Calculated properties

When the gas-phase dissociation SnF(hmds)⁺ → SnF + hmds⁺ (rearranged) (hmds: bis(trimethylsilyl)amido) is calculated with ωB97M-V//ωB97X-D3(BJ) (remark: not checked against measurements), the 0 K dissociation energy is 1.06 eV. We ran PBEsol on the band of the symmetric Hf-O stretch of O bonded to Hf and Si (mixed with the Si-O stretch of O bonded to Hf and Si; one mode per cell) at the reacting site after the step O-H* + O-HfCl3* → (O)2HfCl2* + HCl (earlier: HfCl4 binds at O-H and loses Cl as HCl) on silicon (100)-(2×1) surface with one OH group and one hydrogen atom per dimer and the groups lined up on one side of the row (1.2 nm² cell) (remark: the product may have lower forms) and found that its bond length averaged over the stretching bonds is 1.921 angstrom. We ran RPBE-D3//r2SCAN+rVV10 on BF3 adsorbed on α-cristobalite SiO2(101) with 4.9 F per nm² (coverage 0.61 per nm², intact) (remark: not checked against measurements) and found that its E_ads (negative for stable adsorption) is -0.16 eV. When an individual tungsten atom adsorbed on Al(111) with 1/4 ML of tungsten embedded in the first atomic layer is calculated with PBEsol (remark: not checked against measurements; the adatom is partly embedded, or the surface buckles under it; the added element's arrangement is assumed), the lowest-barrier direction's hop activation energy is 2.226 eV and the Ea for exchange with a surface atom is 0.466 eV. We ran DLPNO-CCSD(T)/CBS//B3LYP-D4 plus ωB97M-V/SMD solvation on the reaction of Si(OH)₃-OH with water, assisted by HF, that cleaves its Si-O bond in aqueous solution (3 further explicit waters, etchant at 1 mol/L, associative path) (remark: this method missed its lab check; the change with temperature is unreliable) and found that its per-bond log10 TST rate (rate in s⁻¹) for 1 M etchant at T = 80 °C is -2.0. We ran binary-encounter-Bethe (BEB) theory on G0W0 levels//ωB97X-D3(BJ) on gaseous MoCp(allyl)(CO) (name: (allyl)(carbonyl)(cyclopentadienyl)molybdenum) (remark: not checked against measurements; a ground state's spin is unsure) and found that its electron-impact ionisation rate coefficient for Maxwellian electrons at kT = 2 eV is 2.1e-15 m³/s, its electron-impact ionisation rate coefficient for Maxwellian electrons at kT = 3 eV is 1.2e-14 m³/s, its electron-impact ionisation rate coefficient for Maxwellian electrons at kT = 5 eV is 5.6e-14 m³/s and its electron-impact ionisation rate coefficient for Maxwellian electrons at kT = 10 eV is 2.4e-13 m³/s. When Ag segregant at the Ti-terminated Rh(111)/TiN(111) coincidence interface (one solute atom per 1.00 nm², matched at 16:13 surface cells, rotated by 13.9°, TiN strained by -0.4% and -0.4%) is calculated with r²SCAN (remark: not checked against measurements; an idealized interface, with no sites tried inside the TiN; the conductor would break within itself first), the E_seg^FS, solute from a bulk substitutional site in Rh to the TiN fracture surface (negative = binding) is -1.24 eV. When the reaction Al(C2H5)(Cp)* → Al(C2H5)* + (Cp)* on Al-terminated D023-ZrAl3(110) is calculated with r2SCAN+rVV10//rev-vdW-DF2 (remark: the same calculation in rev-vdW-DF2 missed its lab check; no saddle, as the path falls straight to the products; the top lies below the separated reactants or products), the energy of the highest point on the proposed path relative to the adsorbed reactant is -0.10 eV. When a free-standing (110) film of 6 cation layers cut from tetragonal (P42/nmc) ZrO2 (indexed on a 3.6 × 3.6 × 5.2 Å cell, with 1 × (O added as a peroxide) on each face per 26 Å² cell) is calculated with HSE06 on r2SCAN+rVV10 geometries (remark: not checked against measurements; the bare film is only metastable; it may have no barrier to the lower form; only metastable), the energy of the peroxide-bearing film minus that of the bare film and the O₂ consumed, per added O is 0.028 eV and the ionisation energy change ΔIE from the bare film (bulk band-edge reference, two-face average) is 0.01 eV. When the reaction Ga-O + NH3 → Ga-NH2 + H-O of one molecule with one Ga-O bond in glassy InGaZnO₄ (at one 1.84 Å bond picked as typical, with the attacked Ga bonded to 4 O, and the leaving O to 2 Ga and 1 Zn at angles of 111° and 113° to the bond) is calculated with rev-vdW-DF2 on r2SCAN+rVV10 geometries (remark: barely checked against measurements; a learned potential made the glass; other bonds change too; probably about 0.2 eV too low, to judge by coupled cluster on molecules; the search is unsure in glasses with a metal; the attacked bond doesn't fully break), the TS energy (relative to the isolated molecule and bare glass) is 2.87 eV. We ran rev-vdW-DF2 on the reaction Cu(iPr-amd)* → Cu* + iPr-amd* on Al/Cu-terminated θ-CuAl2(101) (iPr-amd: N,N'-diisopropylacetamidinate) (remark: the saddle has no imaginary mode on a rigid slab) and found that its stretched Cu-N bond length in the TS geometry (bond breaking) is 2.70 angstrom, its net adsorbate charge at the transition state from Bader analysis is -1.95 e and its ZPE(TS) − ZPE(reactant state) is -0.03 eV. We ran r2SCAN ΔSCF on HSE06 geometries on a Si atom (bonded to 4 N at 1.68 to 1.96 Å; 2.4 Å from the defect's centre; 4.9 Å into the amorphous Si3N4 from the interface at the Ga face (0001) of GaN) at an N vacancy (charge +3; 3.7 Å into the amorphous Si3N4 from the interface at the Ga face (0001) of GaN) in a stack of Si₃N₄ on polar GaN surfaces (remark: atoms' shifts narrowly missed their lab check; one small model of the interface; includes a wider rearrangement of the stack; a bond of the stack has broken; a lower structure may be missing; the frozen core made Si's shifts 12% too large in test molecules) and found that its Si 2p chemical shift relative to the same atom in the absence of the defect is 1.35 eV.